Computed values

compound; case; method; remark; result
t-ZrO2 (001) slab in vacuum (P42/nmc, 6 cation layers); clean (1×2) slab, indexed to a 3.6 Å × 3.6 Å × 5.2 Å cell; one-shot HSE06 on r2SCAN+rVV10 orbitals and geometries; "this method missed its lab check; the k-mesh can miss a band edge"; ionisation energy (from the bulk band edge, mean of both faces) 8.84 eV
ligand-exchange pathway from MoCl4 + SiH2Cl2 to MoHCl3 + SiHCl3 in the gas phase; -; PW6B95-D3(BJ)//ωB97X-D3(BJ); not checked against measurements; reaction enthalpy at 298 K 16.3 kJ/mol
adsorbed CHC(CH)O on Ru(10-15); -; rev-vdW-DF2; -; "shortest bond from adsorbate C to surface Ru 2.05 Å; shortest bond from adsorbate O to surface Ru 2.10 Å; C-H bond length within the adsorbate 1.10 Å; C-C bond length within the adsorbate 1.46 Å; C-O bond length within the adsorbate 1.32 Å"
wurtzite Al0.67Sc0.33N with Y on 8.33% of the cation sites; (0001) film at +3% biaxial strain, one quasi-random Al28Sc16Y4N48 cell; LDA; "the same calculation in r2SCAN+rVV10 missed its lab check; functionals disagree widely"; electromechanical coupling kt² 51.3 %